First-principles data

RuCp2 adsorbed on bare monoclinic HfO2(001) (coverage 0.95 per nm², intact) was studied in r²SCAN+rVV10 (remark: the surface is metastable, as it has a lower form; a bond of the surface opens), where its shortest bond from adsorbate C to surface Hf equals 2.59 Å, its largest change in C-C bond length on adsorption equals 0.042 Å and its largest change in Ru-C bond length on adsorption equals -0.026 Å.